Computed values

With RPBE on rescaled r2SCAN geometries, we obtain for a free-standing 0.58 nm diameter [2-1-10] nanowire of MoP (P-6m2) (6 atoms per repeat, as Mo3P3) (remark: functionals differ widely on its moments; its moments gain little, and may vanish with more k-points) a N(E$_F$) of 0.665 states/(eV atom).
Calculations on an isolated 0.4 nm thick (100) slab of aluminium (Fm-3m, #225) (2 monolayers) with DFT-r2SCAN yield a N(E$_F$) of 0.464 states/(eV atom).
Calculations on an isolated 1.19 nm thick (111) slab of wolfram (Im-3m, #229) (13 monolayers) with PBEsol on rescaled r2SCAN geometries yield a N(E$_F$) of 0.489 states/(eV atom).
Calculations on a free-standing 0.42 nm thick (111) film of RuSi (Pm-3m) (5 atomic layers, both faces Si-terminated) with PBEsol on rescaled r2SCAN geometries yield a N(E$_F$) of 0.493 states/(eV atom).
Calculations on randomly distributed B interstitials in molybdenum (Im-3m, #229) (12.0 defects per 100 lattice sites) with LDA on PBEsol geometries yield a N(E$_F$) of 0.68 states/(eV atom).
Calculations on a freestanding NW (wire axis ∥ [110], D = 1.15 nm) of nickel monoaluminide (Pm-3m, #221) (36 atoms/cell, cell formula Al$_{18}$Ni$_{18}$) with RPBE on rescaled r2SCAN geometries (remark: functionals differ widely on its moments; its moments gain little, and may vanish with more k-points) yield a N(E$_F$) of 0.779 states/(eV atom).
Calculations on randomly placed interstitial N atoms in Cu (Fm-3m) (12.0 per 100 lattice sites) with r2SCAN on PBEsol geometries yield a N(E$_F$) of 0.31 states/(eV atom).
With DFT-r2SCAN, we obtain for an isolated 0.76 nm thick (100) slab of metallic rhodium (Fm-3m, #225) (4 atomic planes, ordered array of 6.9 F adatoms per nm² on the upper surface) (remark: magnetic here, unlike the bulk, perhaps spuriously; functionals differ widely on its moments) a Fermi-level DOS normalized per conductor atom of 1.54 states/(eV atom).
Calculations on a freestanding NW (wire axis ∥ [111], D = 0.61 nm) of scandium trialuminide (Pm-3m, #221) (12 atoms/cell, cell formula Al$_9$Sc$_3$) with PBEsol on rescaled r2SCAN geometries (remark: functionals differ widely on its moments) yield a N(E$_F$) of 1.02 states/(eV atom).
Calculations on randomly located silicon vacancy defects (V_Si) in nickel disilicide (Fm-3m, #225) (2.9 defects per 100 lattice sites, i.e. 4% of the Si sublattice) with r2SCAN on PBEsol geometries yield a N(E$_F$) of 0.22 states/(eV atom).
With LDA on PBEsol geometries, we obtain for antisite disorder in Al3Ni (Pnma) (long-range order parameter 0.00, where 1 is ordered and 0 random) (remark: the lattice partly rebuilt itself on relaxing; a cell changed shape, which a film might not allow) a N(E$_F$) of 0.34 states/(eV atom) and a ΔE per atom with respect to the ideal crystal of 0.162 eV atom⁻¹.
With PBEsol on rescaled r2SCAN geometries, we obtain for a freestanding NW (wire axis ∥ [111], D = 0.57 nm) of rhodium aluminide (Pm-3m, #221) (10 atoms/cell, cell formula Al$_5$Rh$_5$) a Fermi-level density of states D(E$_F$) after broadening (E$_F$ lying in the energy gap) of 0.442 states/(eV atom).